DFT results

harmonic transition-state theory on rev-vdW-DF2 run on reaction Ir(CH2CHCHCH2)(Cp)* + O* → Ir(CH2CHCCH2)(Cp)* + OH* on Ir(211) (remark: this method missed its lab check on barriers; the barrier may be far too high, as the path may not begin at the reactant's lowest pose) finished: base-10 logarithm of the per-site forward rate constant in s⁻¹ at 200 °C and unit coverages = -4.0, base-10 logarithm of the per-site forward rate constant in s⁻¹ at 300 °C and unit coverages = -1.1, base-10 logarithm of the per-site forward rate constant in s⁻¹ at 400 °C and unit coverages = 1.0, log10 of the reverse rate constant in s⁻¹ at 300 °C, per site at unit coverages = -9.6
harmonic transition-state theory on r2SCAN+rVV10//rev-vdW-DF2 run on decomposition of adsorbed RuCl4 to adsorbed RuCl3 and adsorbed Cl on aluminum-terminated RuAl(100) with 14.9 preadsorbed aluminum atoms per square nanometer, surface cell area 1.07 nm² (remark: the same calculation in rev-vdW-DF2 missed its lab check on clean surfaces' barriers; an adsorbed state may be short-lived; the saddle has no imaginary mode on a rigid slab; the layer is metastable; the saddle is mainly another motion than the bond's breaking; may be too fast, as any rise to the separated fragments isn't counted; may be bound too weakly, as this method favours another spin) finished: log10(k1/s⁻¹), forward step, T = 200 °C = 11.3, log10(k1/s⁻¹), forward step, T = 300 °C = 11.5, log10(k1/s⁻¹), forward step, T = 400 °C = 11.7
harmonic transition-state theory on rev-vdW-DF2 run on RhH(CO)4(a) → RhH(CO)3(a) + CO(a) on Rh(111) precovered with 6.0 × 10¹⁴ NH/cm², surface cell area 1.01 nm² (remark: this method missed its lab check on clean surfaces' barriers; a bond is so stretched that an adsorbate may be little more than its pieces; the layer rearranges into a higher form than its reference, and a lower one may exist; an adsorbed state may be short-lived; it may split as it lands; no saddle, as the path falls straight to the products; may be too fast, as any rise to the separated fragments isn't counted) finished: log10(k1/s⁻¹), forward step, T = 200 °C = 12.1, log10(k1/s⁻¹), forward step, T = 300 °C = 12.2, log10(k1/s⁻¹), forward step, T = 400 °C = 12.3
harmonic transition-state theory on optB88-vdW//rev-vdW-DF2 run on the reaction (CH3)3CNH2* → CH3C(CH2)(CH3)NH2* + H* on Ru(0001) precovered with 2.5 acac per nm², 1.59 nm² cell, acac: acetylacetonate (remark: the same calculation in rev-vdW-DF2 missed its lab check on clean surfaces' barriers; may be too fast, as any rise to the separated fragments isn't counted) finished: log10(k1/s⁻¹), forward step, T = 200 °C = 9.8, log10(k1/s⁻¹), forward step, T = 300 °C = 10.2, log10(k1/s⁻¹), forward step, T = 400 °C = 10.5
harmonic transition-state theory on r2SCAN+rVV10//rev-vdW-DF2 run on dissociation of adsorbed Al(dmap)Cl2 into adsorbed AlCl2 and adsorbed dmap on Al-terminated NiAl(100), dmap: 1-dimethylamino-2-propoxide (remark: the same calculation in rev-vdW-DF2 missed its lab check on barriers; only an estimate, as no saddle converged; further bonds break past the saddle) finished: log10(k1/s⁻¹), forward step, T = 200 °C = -3.2, log10(k1/s⁻¹), forward step, T = 300 °C = -0.2, log10(k1/s⁻¹), forward step, T = 400 °C = 2.0, log10 of the reverse rate constant in s⁻¹ at 300 °C, per site at unit coverages = 2.2, log10 of the reactive sticking probability at 300 °C = 0.0
harmonic transition-state theory on rev-vdW-DF2 run on Si2Cl6* → SiCl2SiCl3* + Cl* step on Si-terminated CoSi2(111) at a 1,4-diisopropyl-1,4-diazabutadiene (iPr-dad) precoverage of 0.7 nm⁻², 1.49 nm² cell, iPr-dad: 1,4-diisopropyl-1,4-diazabutadiene (remark: this method missed its lab check on clean surfaces' barriers; may be too fast, as any rise to the separated fragments isn't counted) finished: log10(k1/s⁻¹), forward step, T = 200 °C = 2.7, log10(k1/s⁻¹), forward step, T = 300 °C = 4.3, log10(k1/s⁻¹), forward step, T = 400 °C = 5.4, log10 of the reactive sticking probability at 300 °C, assuming no blocking by the layer = -6.8
harmonic transition-state theory on RPBE//rev-vdW-DF2 run on reaction Mo(PF3)6* → Mo(PF3)5* + PF3* on Si-terminated tetragonal MoSi2(112) precovered with 1.8 PF3 per nm², surface cell area 1.65 nm² (remark: the layer rearranges into a lower form than its reference; counts from the reactant's rearranged layer; may be too fast, as any rise to the separated fragments isn't counted; the reactant is unbound in this method, so this means little) finished: log10(k1/s⁻¹), forward step, T = 200 °C = -3.6, log10(k1/s⁻¹), forward step, T = 300 °C = -0.7, log10(k1/s⁻¹), forward step, T = 400 °C = 1.4
harmonic transition-state theory on RPBE//rev-vdW-DF2 run on elementary step MoI2* + H* → MoI* + HI* on Mo(111) finished: base-10 logarithm of the per-site forward rate constant in s⁻¹ at 200 °C and unit coverages = -13.6, base-10 logarithm of the per-site forward rate constant in s⁻¹ at 300 °C and unit coverages = -8.9, base-10 logarithm of the per-site forward rate constant in s⁻¹ at 400 °C and unit coverages = -5.6, log10 of the reverse rate constant in s⁻¹ at 300 °C, per site at unit coverages = 11.7
harmonic transition-state theory on RPBE//rev-vdW-DF2 run on dissociation of adsorbed SiCl2F2 into adsorbed SiCl2F and F on Ni/Si-terminated NiSi(010) (b < a < c setting) (remark: the path may rise further; only an estimate, as no saddle converged; the reactant is unbound in this method, so this means little) finished: log10(k1/s⁻¹), forward step, T = 200 °C = 1.0, log10(k1/s⁻¹), forward step, T = 300 °C = 3.0, log10(k1/s⁻¹), forward step, T = 400 °C = 4.3
harmonic transition-state theory on optB88-vdW//rev-vdW-DF2 run on reaction CNH2* → NH2* + C* on Al/Cu-terminated η2-CuAl(001) (axes b < c < a) (remark: the same calculation in rev-vdW-DF2 missed its lab check on barriers) finished: log10(k1/s⁻¹), forward step, T = 200 °C = 6.7, log10(k1/s⁻¹), forward step, T = 300 °C = 8.0, log10(k1/s⁻¹), forward step, T = 400 °C = 8.9, log10 of the reverse rate constant in s⁻¹ at 300 °C, per site at unit coverages = -1.3
harmonic transition-state theory on r2SCAN+rVV10//rev-vdW-DF2 run on splitting of chemisorbed SiHF2 into adsorbed SiF2 and a hydrogen adatom on Si-terminated Mo5Si3(110) (remark: the same calculation in rev-vdW-DF2 missed its lab check on barriers) finished: log10(k1/s⁻¹), forward step, T = 200 °C = 4.7, log10(k1/s⁻¹), forward step, T = 300 °C = 6.2, log10(k1/s⁻¹), forward step, T = 400 °C = 7.3, log10 of the reverse rate constant in s⁻¹ at 300 °C, per site at unit coverages = 5.5
harmonic transition-state theory on rev-vdW-DF2 run on reaction Co(acac)3* → Co(CH3C(O)CHC(CH2)O)(acac)2* + H* on Co/Si-terminated CoSi(100) precovered with 14.1 Si per nm², 1.56 nm² cell, acac: acetylacetonate (remark: this method missed its lab check on clean surfaces' barriers; the surface itself rearranges; may be too fast, as any rise to the separated fragments isn't counted) finished: log10(k1/s⁻¹), forward step, T = 200 °C = 4.2, log10(k1/s⁻¹), forward step, T = 300 °C = 6.0, log10(k1/s⁻¹), forward step, T = 400 °C = 7.2, log10 of the reactive sticking probability at 300 °C = -8.2
harmonic transition-state theory on RPBE//rev-vdW-DF2 run on reaction Cu(hfac)2* → Cu(hfac)* + hfac* on Al-terminated θ-CuAl2(001) precovered with 1.6 CH3CH(CH2)CH3 per nm², 1.83 nm² cell, hfac: hexafluoroacetylacetonate (remark: the surface itself rearranges; an adsorbed state may be short-lived; it may split as it lands; the layer has a lower arrangement that the search missed; the saddle has no imaginary mode on a rigid slab; may be too fast, as any rise to the separated fragments isn't counted) finished: log10(k1/s⁻¹), forward step, T = 200 °C = 12.6, log10(k1/s⁻¹), forward step, T = 300 °C = 12.6, log10(k1/s⁻¹), forward step, T = 400 °C = 12.5